First-principles data

With HSE06, we obtain for an Au-on-Mg substitution in CsRbMg$_{2}$Bi$_{2}$ (P4mm) (1 in 8) (remark: doubtful: it includes the strain energy of another functional's geometry) a substitution energy E$_{sub}$ of 1.44 eV.
With PBEsol, we obtain for LuCuCoAsP (C2221) an atomic volume of 14.5 Å³ per atom.